{"compound": "SrSiF6 (strontium fluorosilicate)", "space_group": "Fm-3m", "method": "HSE06+BSE", "exciton binding energy (lowest direct state) [eV]": 2.195, "index of refraction at 589 nm (excitons included)": 1.392}
{"compound": "CdHgZn2Te4", "space_group": "I-4", "method": "DFT-r2SCAN", "remark": "without LO-TO splitting", "highest-frequency Γ mode without LO–TO splitting [1/cm]": 177}